First-principles data

r²SCAN+U+rVV10 gives Cl8InSn2Ti [P-1, #2] a ΔHf of -1.30 eV atom⁻¹.